Computed values

According to HSE06, interstitial Ag in tetragonal BaTiO3 (P4mm) (remark: the perfect host is probably unstable at 0 K; a lower state may be missing; this method missed its lab check on levels) has an emission FWHM at room temperature for hole capture in charge state +1 of 0.64 eV.

At the DD-RSH-CAM level, N replacing O (N_O) in tetragonal zirconium silicate (I4_1/amd, No. 141) (remark: this method missed its lab check on levels) shows an emission linewidth at room temperature for electron capture by the 0 charge state of 0.78 eV.

At the HSE06 level, C on Ga's site in Ga7AlAs8 (F-43m) (an ordered alloy, on the 4a site with 4 As neighbours at a mean 2.46 Å) (remark: a charge may not be stable; this method missed its lab check on levels) shows an emission FWHM at room temperature for hole capture in charge state 0 of 0.18 eV.

At the HSE06 level, Ni replacing Si (Ni_Si) in hafnon (hafnium silicate) (remark: this method missed its lab check on levels) shows an emission linewidth at room temperature for electron capture by the -1 charge state of 0.72 eV.

According to HSE06, vanadium replacing Mg in cubic ordered Mg0.75Cd0.25Te (P-43m, No. 215) (an ordered alloy) (remark: this method missed its lab check on levels) has an emission linewidth at room temperature for electron capture by the +1 charge state of 0.32 eV.

According to DD-RSH-CAM, Li on In's site in InAlP2 (P-4m2) (remark: may be too deep) has an emission linewidth at room temperature for electron capture by the -1 charge state of 0.27 eV.

At the HSE06 level, Ru replacing Pb (Ru_Pb) in galena (lead sulfide) (Fm-3m, No. 225) (remark: this method missed its lab check on levels) shows an emission FWHM at room temperature for hole capture in charge state 0 of 0.25 eV.

According to HSE06, Ir replacing Pb (Ir_Pb) in tetragonal lead titanate has an emission linewidth at room temperature for electron capture by the 0 charge state of 0.62 eV.

At the HSE06 level, Fe on Mg's site in MgZnO2 (Pmc21) (an ordered alloy) (remark: this method missed its lab check on levels) shows an emission FWHM at room temperature for hole capture in charge state 0 of 0.68 eV.

According to DD-RSH-CAM, Cd replacing B (Cd_B) in cubic boron arsenide (F-43m, No. 216) (remark: not converged with the cell's size; this method missed its lab check on levels) has an emission linewidth at room temperature for electron capture by the 0 charge state of 0.26 eV.

According to DD-RSH-CAM, Bi replacing Mg (Bi_Mg) in magnesium aluminate spinel has an emission linewidth at room temperature for electron capture by the +2 charge state of 0.80 eV.

According to HSE06, Be replacing Zn (Be_Zn) in inverse spinel zinc orthostannate (P4_122, No. 91) (on the 4a site with 6 O neighbours at a mean 2.13 Å) (remark: a charge may not be stable) has an emission linewidth at room temperature for electron capture by the +1 charge state of 0.67 eV.